| Crystal | System | Functional | Remark | O 1s core-level shift relative to the same atom in the defect-free structure [eV] |
|---|---|---|---|---|
| SiO2 on the polar faces of 4H-SiC | O atom (bonded to 2 Si at 1.61 to 1.63 Å with an angle of 137°; 4.7 Å from the defect's centre; 5.3 Å into the amorphous SiO2 from the interface at the C face (000-1) of 4H-SiC) at an O vacancy (charge 0; 2.5 Å into the amorphous SiO2 from the interface at the C face (000-1) of 4H-SiC) in a stack | HSE06 ΔSCF | atoms' shifts narrowly missed their lab check; one small model of the interface | -0.04 |